Simulation summary

Eu4PdPt3 (Pmm2); DFT-r2SCAN; resistivity–mean free path product along the worst axis: 45.8 ×10⁻¹⁶ Ω m²; transport spin polarisation: -47 %
MgHf4Se8 (C2/m); DFT-r2SCAN; resistivity–mean free path product along the worst axis: 411 ×10⁻¹⁶ Ω m²